Calculated properties

## C_i at an asymmetric Σ27 GB in bcc Mo ((1 $\bar{4}$ 1)/($\bar{1}$1 $\bar{4}$ 5), 35.4°), site ranked 7 of 67 by stability with a machine-learned interatomic potential (1 = most stable), 0.79 solute atoms/nm²
PBEsol results
remark: not checked against measurements
segregation energy from its most stable site in bulk Mo (negative if bound): -2.05 eV